Simulation summary

| Crystal | System | Functional | Remark | Vacancy-hop activation energy relative to Cu self-diffusion (migration barrier difference minus binding energy) [eV] |
|---|---|---|---|---|
| Ag-for-Cu substitution in amorphous Cu₅₀Ta₅₀ | site average | RPBE on r2SCAN geometries | the same calculation in r2SCAN missed its lab check; a learned potential made the glass; only 2 sites gave a value; sites were chosen for an easy hop of the host's atom | -0.35 |